| crystal | symmetry | system | functional | remark | result |
|---|---|---|---|---|---|
| Mo native oxide, modeled as a-MoO₃ with 4.1 OH/nm² | - | reaction MoO2Br2 → MoO2Br* + Br*, supercell area 1.46 nm², p_gas = 10 Pa | transition-state theory on optB88-vdW//r2SCAN+rVV10 | r2SCAN+rVV10 missed its lab check on sticking probabilities; from a constrained structure, not a true saddle; one patch of a glass that a learned potential made; the product can fall back, so it assumes a further step that takes 1 s; with estimated vibrations | log10(net TOF / s⁻¹) at 150 °C, without competing reactions -7.2; log10(net TOF / s⁻¹) at 250 °C, without competing reactions -8.6; log10(net TOF / s⁻¹) at 350 °C, without competing reactions -9.4; log10(net TOF / s⁻¹) at 450 °C, without competing reactions -10.1 |
| clean Cu(111) | - | ordered monolayer of the phosphonic acid C8H19O3P (R-PO(OH)2 → RPO3* + H2, R = octyl), 4.55 molecules/nm², 1 per cell | rev-vdW-DF2 | this kind of calculation missed its lab check | monolayer thickness (top atom of the uncoated surface to top atom of the molecules, excluding H) 11.0 Å |
| substitutional N on the O site in amorphous In-Zn-O (In:Zn = 2:1) | - | at the oxygen position bound to indium at 2.11, 2.14 and 2.16 Å and to zinc at 2.39 Å before defect formation | HISS | a learned potential made the glass; not checked against measurements, and a related check on crystals missed; one site in one model | E_CBM - E(+1/-1) 0.45 eV; E(+1/-1) - E_VBM 2.38 eV |
| hexagonal B₂Re | - | r²SCAN geometry | PBEsol + Boltzmann transport with a constant relaxation time | the same calculation in r2SCAN missed its lab check on Hall coefficients for a constant mean free path; the mean Hall coefficient's sign depends on the scattering that is assumed; so anisotropic that a polycrystal's value can lie far from the mean | initial slope dρ_H/dB of the ordinary Hall resistivity for B ∥ a at 295 K (negative if electron-like) 0.843 ×10⁻¹⁰ m³/C; normal Hall coefficient at 295 K in a weak magnetic field parallel to c (negative for n-type conduction) -2.35 ×10⁻¹⁰ m³/C; ordinary Hall effect (OHE) coefficient averaged over orientations at 295 K (weak field, negative for electrons) -0.220 ×10⁻¹⁰ m³/C |
| BN | #216 | As dopant on a B site (AsB), charge state +2 | r²SCAN | - | off-centre shift of arsenic relative to the lattice site 0.00 Å |
| SiMe3(OEt) adsorbed on Mo(110), with half a layer of O in threefold hollows (2×1) | - | non-dissociative adsorption, θ = 0.89 nm⁻² | r2SCAN+rVV10 | at best metastable, as a reacted form is lower in r2SCAN+rVV10 | deformation energy of the surface 0.04 eV; energy cost of distorting the adsorbate from its free geometry to its adsorbed geometry 0.17 eV; interaction term of the adsorption energy, with adsorbate and surface in their deformed geometries -1.12 eV; nonlocal correlation contribution to the adsorption energy (dispersion) -0.63 eV |
| clean Ru(0001) | - | C atom (bonded to 3 H and C; one of 2 alike) of intact adsorbed tricarbonyl(2,3-dimethylbutadiene)ruthenium, areal coverage of 0.99 per square nanometer | r2SCAN ΔSCF on r2SCAN+rVV10 geometries | not checked against measurements; at best metastable, as a reacted form is lower; the hole is probably overscreened in this small cell; a charge-transfer final state, so the main line may lie higher | core-level C 1s binding-energy shift (relative to C bonded to 3 H and C in gaseous Ru(dmbd)(CO)3, after adding the adsorbate-free surface's work function) -0.91 eV; final-state (screening) part of the C 1s shift (relative to C bonded to 3 H and C in gaseous Ru(dmbd)(CO)3, after adding the adsorbate-free surface's work function) -1.45 eV |
| hydrogenated amorphous silicon carbonitride (SiCN:H) with 21% H (modelled as Si46N32C26H28) | - | reaction Si-N + H2O → Si-OH + H-N of one molecule with one Si-N bond, mean over 3 typical bonds | r2SCAN+rVV10 | barely checked against measurements; the glass is a bond-switching model; this glass's gap and easiest reactions may be those of defects; probably about 0.2 eV too low, to judge by coupled cluster on molecules; many such bonds gave no path; at some sites the attacked bond doesn't fully break; at some sites a higher saddle may lie on the way; at some sites it includes the molecule's move from another atom, where it may react more easily | E_a (from the molecule's lowest state next to the bond) 1.79 eV |
| freestanding HfO₂ membrane with (010) faces and 6 cation layers, derived from the polar oIII polymorph (Pca2_1) | - | polar c axis, 1 O replaced with F (2 F per O) on each face of a 26 Å² surface cell | r2SCAN+rVV10 | not checked against measurements | cation layer 1–2 spacing (surface layer = 1, avg. of both sides) 2.314 Å; cation layer 2–3 spacing (surface layer = 1, avg. of both sides) 2.690 Å; cation layer 3–4 spacing (surface layer = 1, avg. of both sides) 2.317 Å |
| loss of one H atom from adsorbed CH₄ to the surface, forming CH₃* and H*, on Si-terminated TiSi₂ (C54) (111) | - | - | harmonic transition-state theory on rev-vdW-DF2 | this method missed its lab check on barriers | log10 of the rate constant of the forward reaction in s⁻¹ at 200 °C -3.8; log10 of the rate constant of the forward reaction in s⁻¹ at 300 °C -1.5; log10 of the rate constant of the forward reaction in s⁻¹ at 400 °C 0.1; log10 of the reverse rate constant in s⁻¹ at 300 °C, per site at unit coverages 2.2; reactive sticking coefficient at 300 °C (log10) -12.9 |
| amorphous InGaZnO4 (cooled at 3 K/ps) | - | In atom (neighbours O at 2.05, 2.09, 2.14, 2.15 and 2.28 Å; nearest metal Zn at 2.83 Å; 4.32 Å from the defect) at an O vacancy (charge +1; the missing O was bonded to 1 In, 1 Ga and 1 Zn; nearest metals In at 2.0 Å, Zn at 2.0 Å, Ga at 2.6 Å, Ga at 3.2 Å and In at 3.8 Å) | r²SCAN | not checked against measurements; a learned potential made the glass; it may ionize in a larger cell; this method's Ga and In couplings were 30 to 70% too small in two measured radicals; the isotropic part lacks core polarization; this form is never the stable one in HSE06 | isotropic hyperfine interaction with the indium-115 nucleus 116 MHz; smallest-magnitude eigenvalue of the In-115 hyperfine matrix 114 MHz; ¹¹⁵In A-tensor principal value (middle by absolute value) 114 MHz; A_max(¹¹⁵In) (hyperfine principal value of largest magnitude) 120 MHz |
| CCHCHCC adsorbed on Al/Rh-terminated RhAl(110) | - | - | r2SCAN+rVV10//rev-vdW-DF2 | the same calculation in rev-vdW-DF2 missed its lab check | formation energy relative to CH₄(g) and H₂(g) 8.28 eV |
| AlMeCl2 adsorbed on bare W(110) | - | non-dissociative adsorption, θ = 0.88 nm⁻² | r2SCAN+rVV10 | at best metastable, as a reacted form is lower in r2SCAN+rVV10 | sum of the net atomic Bader charges over the adsorbate -0.16 e; Φ(with adsorbate) − Φ(without adsorbate) -0.19 eV |
| cubic diamond (C) | - | substitutional Ni dopant (NiC) | r2SCAN with HSE06 band edges | less sure for a partly filled d or f shell; an unsure finite-size correction; the host's gap may be too narrow; this method missed its lab check | E(+2/+1) - E_VBM 0.59 eV; E_CBM - E(+2/+1) 4.71 eV |
| clean monoclinic ZrO₂(-111) surface | - | N atom (in H6NSi2; bonded to 2 Si, and to Zr of the surface) of reacted trisilylamine (split into SiH3 (on O) and H6NSi2 (on Zr)), areal coverage of 0.75 per square nanometer | HSE06 ΔSCF on r2SCAN+rVV10 geometries | not checked against measurements; other products may be lower | N 1s core-level shift with respect to N bound to 3 Si atoms in gaseous SiH₃(NSi₂H₆) -2.14 eV |
| amorphous Na2Si2O5 | - | reaction Si-O + H2O → Si-OH + H-O of one molecule with one Si-O bond, at one 1.56 Å bond picked as typical, with the attacked Si bonded to 4 O, and the leaving O to 1 Si and 3 Na at angles of 112°, 113° and 144° to the bond, in the product | r2SCAN+rVV10 | a learned potential made the glass; other bonds change too; the attacked bond doesn't fully break | q_Bader(attacked Si) 3.25 e; q_Bader(leaving O) -1.47 e; partial charge (Bader) on the molecule's O -1.42 e; AIM charge on the hydrogen atom being transferred 0.62 e |